* W (space group Pm-3n), Br trapped at a vacancy, the lowest of the inequivalent W sites, Br next to 10 W: r²SCAN+rVV10 on rescaled r²SCAN geometries (remark: not checked against measurements) binding energy of interstitial bromine to the vacancy excluding ZPE (positive for attraction) 8.05 eV, vacancy trap binding energy for the bromine interstitial (attraction positive, r2SCAN ZPVE included) 8.07 eV
* TiSi (space group Pnma, no. 62), one Br atom captured by the Si monovacancy, Br with 5 Ti and 2 Si neighbors: RPBE on rescaled r²SCAN geometries (remark: not checked against measurements; the lowest interstitial has a host atom off its site, which may take a high barrier to reach; in the undisturbed crystal it would dissolve less, bind to vacancies more strongly and perhaps move faster; the small cell strains the interstitial, raising its energy) binding energy of interstitial bromine to the vacancy excluding ZPE (positive for attraction) 5.85 eV, vacancy trap binding energy for the bromine interstitial (attraction positive, r2SCAN ZPVE included) 5.85 eV
* Ta2N (space group P-31m, no. 162), one Br atom captured by the N monovacancy, lowest-energy N site, Br coordinated by 6 Ta and 3 N: r²SCAN+rVV10 on rescaled r²SCAN geometries (remark: not checked against measurements; the lowest interstitial has a host atom off its site, which may take a high barrier to reach; in the undisturbed crystal it would dissolve less, bind to vacancies more strongly and perhaps move faster; the small cell strains the interstitial, raising its energy) binding energy of interstitial bromine to the vacancy excluding ZPE (positive for attraction) 2.32 eV, vacancy trap binding energy for the bromine interstitial (attraction positive, r2SCAN ZPVE included) 2.32 eV
* TiAl (space group P4/mmm, no. 123), one Br atom captured by the Al monovacancy, Br with 8 Ti and 4 Al neighbors: r²SCAN+rVV10 on rescaled r²SCAN geometries (remark: not checked against measurements; run without spin, though r2SCAN would give the crystal moments) binding energy of interstitial bromine to the vacancy excluding ZPE (positive for attraction) 4.80 eV, vacancy trap binding energy for the bromine interstitial (attraction positive, r2SCAN ZPVE included) 4.82 eV